Computed values

In at the Σ13 (431) symmetric tilt grain boundary about [-111] in bcc Mo, most open Mo substitutional site, solute coverage 1/1.01 nm⁻²
functional: r2SCAN
remark: this method missed its lab check
solute binding energy relative to a substitutional site in bulk Mo, negative if bound: -0.79 eV